Crystal; System; Method; Remark; Result
unsupported 8-cation-layer ZrO2 (011) slab cleaved from the monoclinic P21/c phase; NH groups replacing surface oxygen one for one, 1 per 38 Å² on each face; r2SCAN+rVV10; "the same calculation in HSE06 missed its lab check; sensitive to the arrangement of H; the k-mesh can miss a band edge"; ionization energy (IE) from the bulk VBM to the mean vacuum level of the two faces 6.33 eV
a free-standing (111) film of 5 cation layers cut from cubic P-43m HfO2; at -3% biaxial strain, bare, held to its symmetry; r2SCAN+rVV10; "the same calculation in HSE06 missed its lab check; keeps its phase only while its symmetry is held; the k-mesh can miss a band edge"; "depth of the bulk valence band maximum below the vacuum level of the positive polar face 7.35 eV; bulk-based ionization potential (IP) of the negative polar face 7.93 eV"
freestanding (100)-oriented brookite (Pbca) TiO2 film 10 cation layers thick; indexed with a = 9.2 Å, b = 5.4 Å, c = 5.1 Å, no adsorbates; one-shot HSE06 on r2SCAN+rVV10 orbitals and geometries; "this method missed its lab check; the k-mesh can miss a band edge"; ionization energy (IE) from the bulk VBM to the mean vacuum level of the two faces 8.69 eV
unsupported 3-cation-layer Hf0.5Zr0.5O2 (111) slab cleaved from the monoclinic P21/c phase; Hf/Zr alternating plane by plane, after adsorption of 4 H2O per side per 49 Å² cell; one-shot HSE06 on r2SCAN+rVV10 orbitals and geometries; "not checked against measurements; sensitive to the arrangement of H; the k-mesh can miss a band edge"; "ionisation energy on the higher-vacuum-level side 7.18 eV; lower of the two faces' vacuum levels minus the valence band edge energy 7.07 eV; EEA on the high-vacuum-level side of the film 1.37 eV; electron affinity of the surface with the lower vacuum level 1.26 eV; calculated band-gap energy (counting any surface states) 5.81 eV"
unsupported (-201) nanosheet of 6 cation layers taken from the θ polymorph of Al2O3 (C2/m); indexed with a = 11.8 Å, b = 2.9 Å, c = 5.6 Å, no adsorbates; one-shot HSE06 on r2SCAN+rVV10 orbitals and geometries; "not checked against measurements; the k-mesh can miss a band edge"; "ionisation potential averaged over the two faces 8.82 eV; EA (average of both surfaces) 2.68 eV; calculated band-gap energy (counting any surface states) 6.14 eV"
freestanding (100)-oriented film of rocksalt GaN (Fm-3m, 4 cation layers thick); no adsorbates; one-shot HSE06 on r2SCAN+rVV10 orbitals and geometries; "not checked against measurements; the k-mesh can miss a band edge"; "ionisation potential averaged over the two faces 5.28 eV; EA (average of both surfaces) 3.84 eV; calculated band-gap energy (counting any surface states) 1.44 eV"
a free-standing (110) film of 3 cation layers cut from rutile (P42/mnm) SnO2; bare; r2SCAN+rVV10; "not checked against measurements; the k-mesh can miss a band edge"; "ionisation potential averaged over the two faces 7.58 eV; EA (average of both surfaces) 6.28 eV; calculated band-gap energy (counting any surface states) 1.30 eV"
a free-standing (111) film of 5 cation layers cut from cubic (fluorite, Fm-3m) CeO2; with 1 H2O taken up on each face per 51 Å² cell; one-shot HSE06 on r2SCAN+rVV10 orbitals and geometries; "not checked against measurements; sensitive to the arrangement of H; the k-mesh can miss a band edge"; ionisation potential averaged over the two faces 7.22 eV